DFT results

r2SCAN gives a freestanding sheet of In<sub>4</sub>SSe<sub>3</sub> (C2/m) (thickness 1 layer) a calculated minimum vertical band gap of 2.156 eV. HSE06@PBE predicts that the (100) facet of Br<sub>2</sub>CsLi (P4/nmm) (slab thickness = 15.7 Å) has a calculated minimum vertical band gap of 5.374 eV.